## InAlPAs (space group R3m), +3% biaxial strain in the (0001) plane
PET-OMat-S (machine-learned potential) results
energy relative to the unstrained cell: 18.63 meV/atom
mean in-plane stress, positive in tension: 3.770 GPa

## Y2In2GaN5 (space group R-3m), -1.5% biaxial strain in the (10-10) plane
r2SCAN results
energy relative to the unstrained cell: 5.485 meV/atom
mean in-plane stress, positive in tension: -4.835 GPa

## scheelite calcium tungstate, +2% uniaxial strain parallel to [001]
mBEEF results
energy relative to the unstrained cell: 1.581 meV/atom
uniaxial stress, positive in tension: 1.873 GPa

## Cs2CaCl2I2 (space group #139), +1.5% uniaxial strain parallel to [100]
MACE-MPA-0 (machine-learned potential) results
energy relative to the unstrained cell: 0.831 meV/atom
uniaxial stress, positive in tension: 0.412 GPa

## CaNb2O6 (space group C2/m), -1% biaxial strain in the (001) plane
r2SCAN results
energy relative to the unstrained cell: 1.881 meV/atom
mean in-plane stress, positive in tension: -2.190 GPa

## SnSe2O6 (space group #14), -1.2% (100) biaxial strain
r2SCAN results
energy relative to the unstrained cell: 0.707 meV/atom
mean in-plane stress, positive in tension: -0.661 GPa

## ordered Mg0.5Zn0.5PbBr4 (space group #12), -1.5% uniaxial strain parallel to [010]
PET-MAD-S 1.6+D3(BJ) (machine-learned potential) results
energy relative to the unstrained cell: 0.967 meV/atom
uniaxial stress, positive in tension: -0.674 GPa

## K2MgH3F (space group #71), +1% (001) biaxial strain
r2SCAN results
energy relative to the unstrained cell: 0.690 meV/atom
mean in-plane stress, positive in tension: 0.698 GPa

## InSbS3 (space group Cmc21), -2.4% uniaxial strain along [010]
r²SCAN+D3(BJ)-ATM results
energy relative to the unstrained cell: 1.664 meV/atom
uniaxial stress, positive in tension: -0.988 GPa

## wolframite-type MgMoO4 (space group P2/c), -1.2% biaxial strain in the (001) plane
r²SCAN+rVV10 results
energy relative to the unstrained cell: 2.607 meV/atom
mean in-plane stress, positive in tension: -3.271 GPa

## Pb2O3 (space group P21/c), +2% uniaxial strain along [100]
SevenNet-l3i5 (machine-learned potential) results
energy relative to the unstrained cell: 1.950 meV/atom
uniaxial stress, positive in tension: 1.901 GPa

## rutile SnO2 (space group P42/mnm), -3.6% biaxial strain in the (100) plane
r²SCAN-L results
energy relative to the unstrained cell: 26.73 meV/atom
mean in-plane stress, positive in tension: -9.572 GPa

## ordered Hf0.5Ti0.5SnC2 (space group #156), under biaxial strain of -3% in the (11-20) plane, other dimensions fixed
r2SCAN results
energy relative to the unstrained cell: 31.42 meV/atom
mean in-plane stress, positive in tension: -11.54 GPa

## BaCaNi (space group #11), uniaxially strained by +2% along [100], zero transverse strain
PBEsol results
energy relative to the unstrained cell: 1.096 meV/atom
uniaxial stress, positive in tension: 0.503 GPa

## Cs2SrCdCl6 (space group #225), under biaxial strain of +1.6% in the (110) plane, other dimensions fixed
PBEsol results
energy relative to the unstrained cell: 3.059 meV/atom
mean in-plane stress, positive in tension: 0.933 GPa

## Ti3Pt4 (space group I4/mmm), -1.6% uniaxial strain along [100]
PET-MAD-S 1.6 (machine-learned potential) results
energy relative to the unstrained cell: 0.431 meV/atom
uniaxial stress, positive in tension: -0.515 GPa

## Mg3Te2S (space group #9), +0.75% (001) biaxial strain
LDA results
energy relative to the unstrained cell: 0.755 meV/atom
mean in-plane stress, positive in tension: 0.574 GPa

## zinc selenide (space group #160), -1% (0001) biaxial strain
Stillinger-Weber (force field) results
energy relative to the unstrained cell: 1.555 meV/atom
mean in-plane stress, positive in tension: -1.099 GPa

## ordered Ge0.4Sn0.6 (space group #160), +1.5% (0001) biaxial strain
LC-ωPBE results
energy relative to the unstrained cell: 6.970 meV/atom
mean in-plane stress, positive in tension: 2.630 GPa

## magnesium metagermanate ilmenite, +1% uniaxial strain parallel to [0001]
PET-OMat-S (machine-learned potential) results
energy relative to the unstrained cell: 0.781 meV/atom
uniaxial stress, positive in tension: 2.476 GPa

## CdLa3O (space group #221), -1% uniaxial strain parallel to [110]
r2SCAN results
energy relative to the unstrained cell: 0.802 meV/atom
uniaxial stress, positive in tension: -0.967 GPa

## Cd4Hg2S4TeSe (space group P1), +1.5% biaxial strain in the (001) plane
PBEsol results
energy relative to the unstrained cell: 3.074 meV/atom
mean in-plane stress, positive in tension: 1.224 GPa

## In2AlBN4 (space group #82), +1% uniaxial strain parallel to [110]
r2SCAN results
energy relative to the unstrained cell: 0.870 meV/atom
uniaxial stress, positive in tension: 2.611 GPa

## cubic BAs (space group F-43m), -2% uniaxial strain along [001]
r2SCAN results
energy relative to the unstrained cell: 4.587 meV/atom
uniaxial stress, positive in tension: -5.259 GPa